{"formula": "lanthanum rhodium antimonide LaRhSb2", "sg": "P4/nmm", "case": "(101) surface plane, film thickness 12.0 Å", "xc": "r2SCAN", "work function φ [eV]": 4.13}
{"formula": "yttrium hafnium phosphide YHfP2", "sg": "R-3m", "case": "(11-20) surface plane, film thickness 5.7 Å", "xc": "WC", "work function φ [eV]": 3.57}
{"formula": "(010)-oriented Sc3SiSe2 surface", "sg": "C2/c", "case": "film thickness 17.2 Å", "xc": "PBEsol", "work function φ [eV]": 3.87}
{"formula": "Rh-Ni-Al compound Rh2NiAl3", "sg": "P4/mmm", "case": "(110) surface plane, film thickness 4.2 Å", "xc": "PBEsol", "work function φ [eV]": 4.84}
{"formula": "Zr-Cu compound ZrCu3", "sg": "P6_3/mmc", "case": "(0001) surface plane, film thickness 10.4 Å", "xc": "PBEsol", "work function φ [eV]": 4.29}
{"formula": "BaCaSb", "sg": "P4/nmm", "case": "(101) surface, 12.9 Å film", "xc": "HSE06", "work function φ [eV]": 3.15}
{"formula": "(311)-oriented cubic Pt3Al surface", "case": "film thickness 7.0 Å", "xc": "HSE06", "work function φ [eV]": 5.16}
{"formula": "Ca-Zn-Al compound Ca4ZnAl", "sg": "P4/mmm", "case": "(110) surface plane, film thickness 13.0 Å", "xc": "HSE06", "work function φ [eV]": 3.06}
{"formula": "Ba-Au-Cu compound Ba3Au4Cu2", "sg": "C2/m", "case": "(010) surface plane, film thickness 9.2 Å", "xc": "HSE06", "work function φ [eV]": 2.75}
{"formula": "Ag-Cu compound Ag8Cu", "sg": "R-3", "case": "(0001) surface plane, film thickness 13.8 Å", "xc": "HISS", "work function φ [eV]": 4.30}
{"formula": "(0001)-oriented Ir surface", "sg": "P6_3/mmc", "case": "film thickness 15.5 Å", "xc": "optPBE-vdW", "work function φ [eV]": 5.73, "observed": "Ir (fcc, Fm-3m): work function = 5.27 eV (298 K)"}
{"formula": "Ca-Pd-Cu compound Ca2Pd2Cu", "sg": "Immm", "case": "(100) surface plane, film thickness 8.5 Å", "xc": "PBEsol", "work function φ [eV]": 3.30}
{"formula": "scandium bismuth telluride Sc3BiTe2", "case": "thin (001)-oriented layer, ≈12-Å-thick layer, indices in the ordered crystal's lattice basis", "xc": "r2SCAN", "work function φ [eV]": 3.21}
{"formula": "ScPdP", "sg": "P-62m", "case": "(10-10) surface, 22.6 Å film", "xc": "r2SCAN+SOC", "work function φ [eV]": 2.89}
{"formula": "Y-Sc-Ag-Cu compound YScAgCu", "case": "thin (110)-oriented layer, approximately 10 Å thick", "xc": "optB88-vdW", "work function φ [eV]": 3.53}
{"formula": "Ba-Zn compound BaZn2", "sg": "Imma", "case": "(110) surface plane, film thickness 8.4 Å", "xc": "HISS", "work function φ [eV]": 2.66}